Simulation summary

Calculations on a shorted capacitor of polar (Pca21) Hf0.5Zr0.5O2 (111) between Ru(0001) electrodes (6 cation planes thick, ordered alloy, hcp Ru strained to fit the film, abrupt single-domain model, polarization counted from cubic fluorite, with 1/4 O removed for each outermost cation at its top interface, at the bottom electrode) with TASK on r2SCAN+rVV10 geometries (remark: the same calculation in r2SCAN+rVV10 missed its lab check; includes any change in the interface's bonding) yield a Φ<sub>n</sub>(P away from electrode) − Φ<sub>n</sub>(P toward electrode) of -0.25 eV.
With detailed balance with unit sticking on optB88-vdW//rev-vdW-DF2, we obtain for the CH(CH<sub>3</sub>)CH<sub>2</sub>CH<sub>2</sub>CH<sub>2</sub>CH<sub>2</sub> ring adsorbed on Rh(111) (remark: the same calculation in rev-vdW-DF2 missed its lab check on binding energies) a log₁₀ of the desorption rate coefficient in s⁻¹ at 200 °C of 7.2, a log₁₀ of the desorption rate coefficient in s⁻¹ at 300 °C of 8.8 and a log₁₀ of the desorption rate coefficient in s⁻¹ at 400 °C of 9.9.
Calculations on an O atom (bonded to 2 Si at 1.62 Å with an angle of 124°; 5.5 Å into the amorphous SiO2 from the interface) in a stack of SiO<sub>2</sub> with an underlying Si<sub>3</sub>N<sub>4</sub> layer with HSE06 ΔSCF (remark: atoms' shifts narrowly missed their lab check; one small model of the interface) yield an O 1s binding energy shift relative to the average inside the amorphous SiO<sub>2</sub> of 0.04 eV.
Calculations on a free-standing 1.15 nm thick (111) film of Nb [Im-3m] (12 atomic layers, 300 K, current along [1-21]) with PBEsol + non-self-consistent spin-orbit coupling on rescaled r2SCAN geometries (remark: not checked against measurements; functionals differ widely on its moments) yield a ballistic conductance per unit width of 8.04 G₀/nm, a G<sub>ballistic</sub>/A of 0.548 ×10¹⁵ S/m², a ballistic conductance per unit area relative to bulk of 0.285 and a conductivity relative to bulk at the same constant relaxation time of 0.109.
With ωB97X-D3(BJ), we obtain for gaseous AlMe(nBu)⁺ (singlet, cation of: butyl(methyl)aluminium) a shortest centre–ligand Al–C bond distance of 1.909 Å, a center-to-ligand d<sub>max</sub>(Al–C) of 1.917 Å and an angle between two Al–C bonds of 161 deg.
Calculations on the sublimation 1/2 Cu2(C9H19N2O)2(s) → CuC9H19N2O(g) (C9H19N2O has SMILES CCOC(=NC(C)C)[N-]C(C)C) (molecular crystal, space group P21/c, 2 formula units per primitive cell) with rev-vdW-DF2 (remark: this method missed its lab check on differences between like compounds; probably too high, as the crystal has no thermal expansion or disorder; a very soft mode may overstate the entropy and pressure) yield a ΔS<sub>subl</sub> (T = 298 K, P = 1 bar) of 251 J/(mol K).
With ωB97M-V//ωB97X-D3(BJ), we obtain for the gas-phase dissociative ionization e⁻ + Hf(NMe2)2(OiPr) → Hf(NMe2)(OiPr) + NMe2⁺ + 2 e⁻ (remark: not checked against measurements; a ground state's spin is unsure; the ion is taken intact, though it has a lower isomer) an E<sub>th</sub> (thermochemical, 0 K) of 12.46 eV.
Calculations on gaseous RuF5 with ωB97M-V//PBE0-D3(BJ) yield an electronic ground-state spin multiplicity of 4.
With ωB97X-D3(BJ), we obtain for the transition state of the gas-phase silylation Ir(acac)(CO)2 + SiHCl3 → Ir(SiCl3)(CO)2 + Hacac (singlet path, step 2 of 2; Hacac: acetylacetone (enol), acac: acetylacetonate) a d(Ir–O) for the bond broken by the reaction of 2.01 Å, an Ir–O Mayer BO (bond cleaved in the reaction) of 0.56, a d(H–Si) for the bond broken by the reaction of 2.70 Å, a H–Si Mayer BO (bond cleaved in the reaction) of 0.05, a distance between the Ir and Si atoms that become bonded in the reaction of 2.36 Å and a MBO of the Ir–Si bond that forms in the reaction of 0.88.
Calculations on the reaction Ti(C6H6)2* → Ti(cyclo[CCHCHCHCHCH])(C6H6)* + H* on Si-terminated C54-TiSi2(111) precovered with 15.4 Si per nm² (1.82 nm² cell) with harmonic transition-state theory on RPBE//rev-vdW-DF2 (remark: the barrier may be too high, as the path starts above the reactants' lowest state; the layer is metastable; the barrier may be too low, as DFT didn't follow the whole path) yield a log10 of the fraction of gas-phase collisions with the surface that lead to reaction at 300 °C of -16.0.
With ωB97M-V/SMD//B3LYP-D4, we obtain for the aqueous oxidation of the Si-Si bond of Si(GeH3)(SiH3)(OH)-SiH3 (a cluster model of SiGe) by peracetic acid (3 additional explicit water molecules, 1 M etchant, stepwise oxidation) (remark: this method missed its lab check) an overall free-energy barrier ΔG‡ (25 °C, largest climb from the reactants or any earlier minimum) of 92.4 kJ mol⁻¹, a log10 of the pseudo-first-order Eyring rate constant per bond in s⁻¹ at 25 °C and 1 mol/L etchant of -3.4 and a log_10 of the per-bond second-order Eyring rate constant (M⁻¹ s⁻¹) at 25 °C in the dilute limit of -3.4.
With transition-state theory on rev-vdW-DF2//r2SCAN+rVV10, we obtain for the reaction O-H* + HfCpCl3 → O-Hf(C5H5)Cl2* + HCl (HfCpCl3 = trichloro(cyclopentadienyl)hafnium) on amorphous Al2O3 with 7.2 OH per nm² (1.11 nm² cell, gas at 10 Pa) (remark: this method missed its lab check on sticking probabilities; a higher saddle may lie on the way; a lower path may exist; includes a surface proton's move; one patch of a glass that a learned potential made; other bonds change too; the slab has a lower form; with estimated vibrations) a log10 of the site-normalised net rate (s⁻¹) at 150 °C, parallel reactions not considered of 4.1, a log10 of the site-normalised net rate (s⁻¹) at 250 °C, parallel reactions not considered of 4.1, a log10 of the site-normalised net rate (s⁻¹) at 350 °C, parallel reactions not considered of 3.9 and a log10 of the site-normalised net rate (s⁻¹) at 450 °C, parallel reactions not considered of 3.6.
Calculations on NEt3 adsorbed on amorphous SiO2 with 2.1 OSiMe3 and 2.1 OH per nm² (associative (non-dissociative) adsorption at 0.69 nm⁻²) with r2SCAN+rVV10 (remark: one small patch, and a learned potential made the glass; the surface is metastable, as it has a lower form) yield a net Bader charge of the adsorbate of 0.01 e and an E<sub>vac</sub>(after adsorption) − E<sub>vac</sub>(before adsorption) of 0.14 eV.
With optB88-vdW//rev-vdW-DF2, we obtain for the reaction Al(N(CH3)2)2(Cp)* → Al(N(CH3)2)2* + (Cp)* on Al-terminated θ-CuAl2(001) (remark: this method puts whole depositions too far uphill) a reaction energy at infinite separation of the adsorbed species of -0.13 eV.
Calculations on interstitial O in amorphous In-Ga oxide (In:Ga = 1:2) (at a site where it rests at charge 0 as a peroxide ion, with O bonded to Ga at 1.95 Å, In at 2.20 Å, and O bonded to Ga at 2.02 Å, In at 2.17 Å, Fermi level at the conduction band minimum, against ½O2) with DD-PBE0 (remark: a learned potential made the glass; not checked against measurements, and a related check on crystals missed; a single hole may be bound too weakly; one site in one model) yield a defect formation energy E^f[X^q] for q = -1 of -0.84 eV.
With HSE06 on r2SCAN+rVV10 geometries, we obtain for polar orthorhombic (Pca21) Hf<sub>0.5</sub>Zr<sub>0.5</sub>O<sub>2</sub> with Gd on 6.25% of the cation sites and compensating vacancies on 1.56% of the O sites (epitaxially strained to the (111) plane of the polar phase at +3% biaxial strain, in its own lowest-energy orientation, single Hf<sub>15</sub>Zr<sub>15</sub>Gd<sub>2</sub>O<sub>63</sub> SQS) (remark: not checked against measurements) a total energy difference with respect to the Pca2_1 ferroelectric film of 0.0 meV per formula unit.
With RPBE, we obtain for Heusler Ga<sub>2</sub>RhLi (remark: not checked against measurements) a ballistic conductance per unit area across the (001) plane of 0.948 ×10¹⁵ S/m², a ballistic conductance per unit area across the (110) plane of 0.901 ×10¹⁵ S/m², a ballistic conductance per unit area across the (111) plane of 0.931 ×10¹⁵ S/m² and an average Sharvin conductance per unit area over all plane orientations of 0.925 ×10¹⁵ S/m².
With scalar-relativistic r2SCAN, we obtain for an isolated pair of neutral Ca and Rh atoms (lowest electronic state found, classical scattering by the repulsive part of the potential, by centre-of-mass energy) (remark: not checked against measurements) a MTCS at 100 eV of 3.74 Å², a MTCS at 300 eV of 2.39 Å², a MTCS at 1000 eV of 1.33 Å² and a MTCS at 3000 eV of 0.664 Å².
With a mean-field microkinetic model on r2SCAN+rVV10//rev-vdW-DF2 (worse than guessing on published processes), we obtain for thermally activated atomic layer deposition of CoSi<sub>2</sub> on the Si termination of CoSi<sub>2</sub>(111) by alternating exposure to Co(N,N,N',N'-tetramethylethylenediamine)Cl<sub>2</sub> and then SiH<sub>4</sub> (doses: 10 Pa for 2 s then 100 Pa for 10 s, with 5 s purges, tmeda: tetramethylethylenediamine) (remark: this model missed its lab check; growth from the precursor alone may be false; the precursor already loosens a ligand as it lands; the model has no sink for the precursor's carbon, so any that stays limits growth; some by-products' volatility is assumed; saturation is unsure, as dense layers rebuild the surface; self-limited growth; the amount may depend on the film's assumed reach) a net Co GPC at 400 °C of 9.1 atoms/nm² and a net Si GPC at 400 °C of 18 atoms/nm².
Calculations on an O atom (bonded to 2 In, 1 Ga and 1 Zn; 3.34 Å from the defect) at an O vacancy (charge +2; the missing O was bonded to 1 In, 2 Ga and 1 Zn; nearest metals Ga at 2.1 Å, In at 2.2 Å, Ga at 2.3 Å, Zn at 2.4 Å and Ga at 3.6 Å) in amorphous InGaZnO<sub>4</sub> cooled from the melt at 270 K/ps with r²SCAN (remark: such values missed their lab check; a learned potential made the glass) yield an oxygen-17 quadrupolar coupling C_Q of 3.38 MHz and an EFG asymmetry parameter η of 0.58.
Calculations on near-interfacial V_O defect containing 2 added H atoms, m-HfO<sub>2</sub>(001) on a-SiO<sub>2</sub> (interface 2, 0.5 Å deep in the monoclinic HfO<sub>2</sub>) with HSE (remark: one site in one model) yield a total spin magnetization in charge state +1 of 1 μ_B and a peak single-atom spin from Hirshfeld population analysis, on Si, in the +1 charge state of 0.61 μ_B.
Calculations on F on C's site in 4H-SiC [P63mc] (on the 2b site with 4 Si neighbours at a mean 1.88 Å) with r²SCAN yield a F–Si nearest-neighbour bond length for charge -1 of 1.66 Å and a displacement of F from the lattice site in charge state -1 of 0.89 Å.
Calculations on an Ir dopant on an Al site (Ir<sub>Al</sub>) in Al<sub>7</sub>InN<sub>8</sub> [Cm] (ordered alloy, Wyckoff position 4b, coordinated by 4 N at an average distance of 1.90 Å) with DD-RSH-CAM (remark: spin-orbit coupling matters here, and is left out; less sure for a partly filled d or f shell) yield a (-/2-) level relative to the valence band maximum of 4.65 eV and a (-/2-) level's depth below the conduction band minimum of 0.57 eV.
Calculations on an In atom (with a share of the trapped electrons; neighbours O at 2.17, 2.19 and 2.24 Å; nearest metal Zn at 3.09 Å; 2.58 Å from the defect) at interstitial H (charge -1; as a hydroxyl; nearest metals Ga at 2.4 Å, In at 2.6 Å, In at 2.7 Å, Zn at 3.3 Å and In at 3.6 Å) in amorphous 3:1:2 indium-gallium-zinc oxide with HSE06 on r2SCAN geometries (remark: such values missed their lab check, which had only other elements; a learned potential made the glass; it may ionize in a larger cell; metals trap two of the electrons, and in HSE06 such forms are almost never as stable as charge +1) yield a ¹¹⁵In quadrupolar coupling constant C_Q of -245 MHz and an EFG asymmetry parameter η of 0.57.
With PBE0-D3(BJ)//ωB97X-D3(BJ), we obtain for the gas-phase dissociation SeMeBr → SeMe + Br (remark: not checked against measurements) a dissociation energy at 0 K of 2.23 eV.
Calculations on an Y dopant on a Zn site (Y<sub>Zn</sub>) in B4 ZnO with DD-RSH-CAM yield an Y–O nearest-neighbour bond length for charge +1 of 2.10 Å and a displacement of Y from the lattice site in charge state +1 of 0.05 Å.
With ωB97M-V//ωB97X-D3(BJ), we obtain for gaseous AsOCl (name: chlorooxoarsenic) an E(cation//cation) − E(cation//neutral) of -0.27 eV and an E(anion, optimized) − E(anion, neutral geometry) of -0.28 eV.
Calculations on N on Si's site in zinc-blende SiGe [F-43m] (an ordered alloy, charge 0, spin 1/2, about Td symmetry, nucleus: Ge with 1 N at 2.13 Å and 3 Si at 2.44 Å, with the most spin, mean of 4 alike) with HSE yield a Voronoi spin population of the atom of 0.096 electrons, a s-orbital spin population in the atom's PAW sphere of 0.011 electrons, a net p-electron spin within the atom's projector augmented-wave sphere of 0.035 electrons and a d-orbital spin population in the atom's PAW sphere of 0.002 electrons.
With rev-vdW-DF2, we obtain for SiHN(CH3)2 adsorbed on Si-terminated IrSi(011) (axes b < a < c) a nearest-neighbour N_ads–Si_surf distance of 1.95 Å, a nearest-neighbour Si_ads–Ir_surf distance of 2.33 Å, a shortest Si-Si bond length at the adsorbate/surface interface of 2.81 Å, an intra-adsorbate C–N bond length of 1.49 Å, an intra-adsorbate N–Si bond length of 1.93 Å and an intra-adsorbate Si–H bond length of 1.50 Å.
With r2SCAN+rVV10, we obtain for the reaction Zr(py)2* + 4 F* → ZrF4(py)2(g) (py = pyridine) at the added Zr atom (originally bonded to 6 F) on β-ZrF<sub>4</sub>(100) with one ZrF<sub>4</sub> adunit (lateral cell area of 1.54 nm²) (remark: not checked against measurements; a state may be metastable; crowded by its periodic images) an etch product desorption energy of 2.99 eV.
With r2SCAN+rVV10, we obtain for the band of the rock of CH3 bonded to Si (mixed with the antisymmetric Si-C stretch of CH3 bonded to Si; the 2nd highest in wavenumber of 3 such; 2 modes per cell) at the reacting site after the step Si-H* + SiMe3(NMe2) → Si-SiMe3* + HNMe2 on Si(110) with 100% of its topmost atoms present as Si–H (one H each) (lateral cell size 1.3 nm²) (remark: the product may have lower forms) a share of the assigned vibration in the band of 64 %.
With scalar-relativistic r2SCAN, we obtain for an isolated neutral Rb–Pt atom pair (lowest electronic state found, relative to the separated-atom limit) (remark: not checked against measurements; lacks spin-orbit coupling, which matters here) an interaction energy at a separation of 1.8 Å of 3.398 eV, an interaction energy at a separation of 2 Å of -0.285 eV and an interaction energy at a separation of 2.2 Å of -1.616 eV.